Computed values

Cu2ZnSnS4 (CZTS) in I-4, -1.2% uniaxial strain along [110]; vdW-DF2; elastic strain energy: 0.687 meV/atom; σ (uniaxial, tension positive): -0.818 GPa
Ni3Pt4Cu in P4/mmm, +3% uniaxial strain along [001], other dimensions held; DFT (LDA); elastic strain energy: 10.23 meV/atom; σ (uniaxial, tension positive): 8.648 GPa
Mg2Sn3Se2Te3 in Immm, -0.75% biaxial strain in the (001) plane; PET-MAD-S 1.6 (machine-learned potential); elastic strain energy: 0.876 meV/atom; mean in-plane normal stress in the tension-positive convention: -0.672 GPa
CdCN2 (cadmium cyanamide) in R-3m, -2.4% biaxial strain in the (0001) plane; DFT-PBEsol; elastic strain energy: 6.702 meV/atom; mean in-plane normal stress in the tension-positive convention: -3.351 GPa
PdPtB in P2/m, +0.75% biaxial strain in the (001) plane; PET-OMat-S (machine-learned potential); elastic strain energy: 0.737 meV/atom; mean in-plane normal stress in the tension-positive convention: 1.140 GPa
B5P2Bi2Sb in R3m, -2.4% biaxial strain in the (11-20) plane; DFT-r2SCAN; elastic strain energy: 16.89 meV/atom; mean in-plane normal stress in the tension-positive convention: -7.057 GPa
AlPt2 in Pnma, +1% biaxial strain in the (100) plane; MEAM (force field); elastic strain energy: 3.093 meV/atom; mean in-plane normal stress in the tension-positive convention: 3.448 GPa
Au3AgPd4V4 in C2, -0.5% biaxial strain in the (001) plane; DFT-r2SCAN (remark: doubtful); elastic strain energy: 0.325 meV/atom; mean in-plane normal stress in the tension-positive convention: -0.634 GPa
SiF4 (silicon tetrafluoride) in C2/c, +2% biaxial strain in the (001) plane; rVV10; elastic strain energy: 0.683 meV/atom; mean in-plane normal stress in the tension-positive convention: 0.367 GPa
In6GaBi in P4/mmm, +3% biaxial strain in the (100) plane, other dimensions held; DFT-r2SCAN (remark: doubtful); elastic strain energy: 11.71 meV/atom
cubic hafnium(IV) nitride, +1.5% biaxial strain in the (110) plane; DFT-r2SCAN; elastic strain energy: 5.505 meV/atom; mean in-plane normal stress in the tension-positive convention: 5.144 GPa
NiMn5 in Amm2, +2% uniaxial strain along [010]; SevenNet-0 (machine-learned potential); elastic strain energy: 2.129 meV/atom; σ (uniaxial, tension positive): 2.854 GPa